DFT results

Task: estimate the DD-PBE0 on HSE06 geometries result for the gallium-silicon pair (Ga_Zr–Si_Zr) in monoclinic zirconia (charge 0, spin 1/2, about C1 symmetry, nucleus: Zr with 7 O at 2.04 to 2.36 Å, 2.16 Å from the atom with the most spin) (remark: a lower, rearranged state exists).
Answer: ⁹¹Zr nuclear quadrupole coupling constant (NQCC) 29.7 MHz and ∫(ρ↑ − ρ↓) dV over the atom's Voronoi cell -0.004 electrons